DFT results

amorphous multicomponent oxide with In, Ga and Zn cations in a mole ratio of 1:4:1, O atom (bonded to 3 Ga; 3.02 Å from the defect) at interstitial H (charge -1; as a hydroxyl; nearest metals Ga at 2.3 Å, Zn at 2.6 Å, Ga at 2.6 Å, In at 2.8 Å and Zn at 2.9 Å) by r2SCAN meta-GGA (remark: such values missed their lab check; a learned potential made the glass; metals trap two of the electrons, and in HSE06 such forms are almost never as stable as charge +1; includes a lasting rearrangement of the glass) → ¹⁷O quadrupole coupling C_Q (eQV_zz/h) 5.65 MHz, electric field gradient asymmetry parameter 0.54
amorphous multicomponent oxide with In, Ga and Zn cations in a mole ratio of 3:2:1, O atom (bonded to 3 In and 1 Ga at 1.96 to 2.25 Å), no defects, quench #4 by r2SCAN with semicore states (remark: such values missed their lab check; a learned potential made the glass) → ¹⁷O quadrupole coupling C_Q (eQV_zz/h) 4.04 MHz
amorphous Ga-Zn oxide (Ga:Zn = 5:1), O atom (bonded to 3 Ga; 3.46 Å from the defect) at an O vacancy holding one H (charge +1; as H on metal; the missing O was bonded to 3 Ga; nearest metals Ga at 1.7 Å, Ga at 1.8 Å, Ga at 2.6 Å, Ga at 3.3 Å and Ga at 3.4 Å) by HSE06 on r2SCAN geometries (remark: such values missed their lab check; a learned potential made the glass; includes a lasting rearrangement of the glass) → ¹⁷O quadrupole coupling C_Q (eQV_zz/h) 4.47 MHz
amorphous multicomponent oxide with In, Ga and Zn cations in a mole ratio of 2:1:3, O atom (of a hydroxyl; neighbours Zn at 1.99 Å (which has 4 O), Zn at 2.02 Å (4 O), Zn at 2.02 Å (3 O); H at 1.001 Å; 1.0 Å from the defect) at interstitial H (charge -1; as a hydroxyl; nearest metals Zn at 2.1 Å, Zn at 2.3 Å, Zn at 2.4 Å, In at 2.5 Å and In at 2.7 Å) by HSE06 on r2SCAN geometries (remark: such values missed their lab check; a learned potential made the glass; the structure isn't a minimum in HSE06; metals trap two of the electrons, and in HSE06 such forms are almost never as stable as charge +1; includes a lasting rearrangement of the glass) → ¹⁷O quadrupole coupling C_Q (eQV_zz/h) -4.01 MHz, electric field gradient asymmetry parameter 0.25
In-Zn-O in the amorphous phase (In:Zn at. ratio 2:1), O atom (bonded to 2 In and 1 Zn; 3.74 Å from the defect) at interstitial H (charge -1; as H on metal; nearest metals Zn at 1.7 Å, In at 2.1 Å, In at 2.2 Å, In at 3.0 Å and In at 3.0 Å) by r2SCAN meta-GGA (remark: such values missed their lab check; a learned potential made the glass; usually not the lowest form at this charge) → ¹⁷O quadrupole coupling C_Q (eQV_zz/h) 3.16 MHz, electric field gradient asymmetry parameter 0.59
Ga-Zn-O in the amorphous phase (Ga:Zn at. ratio 1:2), O atom (bonded to 4 Zn at 1.96 to 2.09 Å), no defects, quench #3 by LAK on r2SCAN geometries (remark: such values missed their lab check; a learned potential made the glass) → ¹⁷O quadrupole coupling C_Q (eQV_zz/h) -1.39 MHz
In-Zn-O in the amorphous phase (In:Zn at. ratio 5:1), O atom (neighbours In at 2.15 Å (which has 6 O), In at 2.16 Å (5 O), In at 2.18 Å (6 O), In at 2.31 Å (5 O); 2.44 Å from the defect) at an O vacancy holding one H (charge +1; as H on metal; the missing O was bonded to 4 In; nearest metals In at 2.1 Å, In at 2.2 Å, In at 2.2 Å, In at 2.4 Å and In at 3.8 Å) by HSE06 on r2SCAN geometries (remark: such values missed their lab check; a learned potential made the glass; includes a lasting rearrangement of the glass) → ¹⁷O quadrupole coupling C_Q (eQV_zz/h) 2.42 MHz, electric field gradient asymmetry parameter 0.30
amorphous multicomponent oxide with In, Ga and Zn cations in a mole ratio of 2:1:2, O atom (bonded to 1 In and 2 Ga at 1.86 to 2.08 Å), no defects, quench #6 by LAK on r2SCAN geometries (remark: such values missed their lab check; a learned potential made the glass) → ¹⁷O quadrupole coupling C_Q (eQV_zz/h) 5.18 MHz
amorphous multicomponent oxide with In, Ga and Zn cations in a mole ratio of 1:2:1, O atom (bonded to 1 In and 2 Ga at 1.83 to 2.19 Å), no defects, quench #6 by r2SCAN with semicore states (remark: such values missed their lab check; a learned potential made the glass) → ¹⁷O quadrupole coupling C_Q (eQV_zz/h) 5.81 MHz
Ga-Zn-O in the amorphous phase (Ga:Zn at. ratio 1:1), O atom (bonded to 1 Ga and 2 Zn; 3.05 Å from the defect) at an O vacancy (charge +2; the missing O was bonded to 1 Ga and 3 Zn; nearest metals Ga at 2.2 Å, Zn at 2.7 Å, Zn at 2.8 Å, Zn at 2.8 Å and Zn at 3.1 Å) by r2SCAN meta-GGA (remark: such values missed their lab check; a learned potential made the glass; includes a lasting rearrangement of the glass) → ¹⁷O quadrupole coupling C_Q (eQV_zz/h) 6.52 MHz, electric field gradient asymmetry parameter 0.34
In-Zn-O in the amorphous phase (In:Zn at. ratio 1:2), O atom (bonded to 2 In and 2 Zn at 2.03 to 2.19 Å), no defects, quench #4 by r2SCAN with semicore states (remark: such values missed their lab check; a learned potential made the glass) → ¹⁷O quadrupole coupling C_Q (eQV_zz/h) -2.49 MHz
In-Ga-O in the amorphous phase (In:Ga at. ratio 1:5), O atom (bonded to 3 In and 1 Ga; 3.55 Å from the defect) at interstitial H (charge +1; as a hydroxyl; nearest metals Ga at 2.3 Å, Ga at 2.5 Å, Ga at 2.7 Å, In at 2.9 Å and In at 3.1 Å) by r2SCAN meta-GGA (remark: such values missed their lab check; a learned potential made the glass) → ¹⁷O quadrupole coupling C_Q (eQV_zz/h) 2.52 MHz, electric field gradient asymmetry parameter 0.60